Calculated properties

According to r2SCAN, an O atom (bonded to 2 In and 2 Zn; to 3 In and 1 Zn without the defect; 3.48 Å from the defect) at interstitial H (charge -1; as a hydroxyl; nearest metals Zn at 2.6 Å, Zn at 2.7 Å, Zn at 2.8 Å, In at 2.9 Å and In at 3.3 Å) in amorphous InGaZnO4 (cooled at 270 K/ps) (remark: not checked against measurements; a learned potential made the glass; metals trap two of the electrons, and in HSE06 such forms are almost never as stable as charge +1; includes a lasting rearrangement of the glass; without the cell's charged background, about 0.2 eV higher per unit of positive charge; with the core hole its sign may differ) has an initial-state O 1s binding-energy shift (relative to its element's mean in the defect-free film) of 0.13 eV and an initial-state O 1s binding-energy shift (relative to the same atom without the defect) of 0.24 eV.